| Crystal | Space group | System | Functional | Result | lab value |
|---|---|---|---|---|---|
| CeCa₂O₄ | Pbam | - | DFT (r2SCAN) | bulk modulus 112 GPa | - |
| Th3RuIr2Sn3 | P-62m | - | DFT (r2SCAN) | magnetic moment 0.00 μB/atom | - |
| Rh₃Si₂Te₄ | Pbca | - | r2SCAN+rVV10 | volume 20.2 Å³/atom | - |
| monoclinic Na₃Sc₂P₃O₁₂ | C2/c | - | DFT (r2SCAN) | hole self-trapping energy 0.82 eV; depth of the self-trapped hole's level 2.43 eV | - |
| MgIBr(101̄2) surface | P3̄m1 | - | r2SCAN+rVV10 | surface energy 0.24 J/m2 | - |
| HO–Si(NH)–O–Si–OH surface dimer at −1% strain | - | - | VASP (PBE, initial state) | O 1s shift 0.32 eV; Si 2p shift of the left atom 0.95 eV; Si 2p shift of the right atom 0.94 eV | - |
| BeCrBaP₂ | I4̄m2 | - | DFT (r2SCAN) | volume 19.7 Å³/atom | - |
| CdCu₂I₄ | I222 | - | DFT (r2SCAN) | electronic permittivity by r2SCAN 4.75 | - |
| BaCN₂ | Pnnm | - | DFT (r2SCAN) | formation energy -0.94 eV/atom | BaCN2 (phase not stated): formation enthalpy = -63.6 kcal/mol (298 K) |
| GaAs–GaP alloy (10% GaP) doped with Be to 10^18.3 cm⁻³ and grown at 800 °C at anion share 0.9 | - | - | VASP (PBEsol with hybrid band edges) | log10 of the holes per cm³ 18.28; log10 of the compensating charge per cm³ 16.94; log10 of the solubility per cm³ 19.82; supersaturation -0.639 eV | - |
| ZnCuNb₂Ti₂(001) surface | Pmma | - | DFT (r2SCAN) | surface energy 1.82 J/m2 | - |
| TlAl2AsS2 | P-4m2 | (001) surface | HSE06, with the vacuum from r2SCAN+rVV10 | ionisation energy by HSE06 4.20 eV; electron affinity by HSE06 at the most stable face 2.36 eV | - |
| Al₄Ca | I4/mmm | - | DFT (PBE) | theoretical band gap 0.00 eV | - |
| ThCr2Si2-type TlCo2S2 | I4/mmm | - | DFT (r2SCAN) | formation energy -0.38 eV/atom | - |
| Cs₆S₁₁ | Cm | - | hybrid DFT (HSE06) | theoretical band gap 2.07 eV | - |
| Zn3Te2I2 | I-42d | - | r2SCAN+rVV10 | density 5.30 g/cm³; cohesive energy 2.44 eV/atom | - |